| crystal | case | method | remark | size of the quadrupole coupling C_Q of ⁷¹Ga (mean over 8 sites where that is Ga) [MHz] | size of the quadrupole coupling C_Q of ⁷¹Ga (lowest of 8 sites where that is Ga) [MHz] | size of the quadrupole coupling C_Q of ⁷¹Ga (highest of 8 sites where that is Ga) [MHz] | scatter (1σ) of the size of the quadrupole coupling C_Q of ⁷¹Ga (over 8 sites where that is Ga) [MHz] |
|---|---|---|---|---|---|---|---|
| amorphous InGaZnO4 (cooled at 270 K/ps) | metal atom (of those within 4 Å) whose 1s level changes most at an O vacancy (charge +2) | HSE06 on r2SCAN geometries | such values missed their lab check; a learned potential made the glass; most sites include a lasting rearrangement of the glass | 36.9 | 24.3 | 62.7 | 12.9 |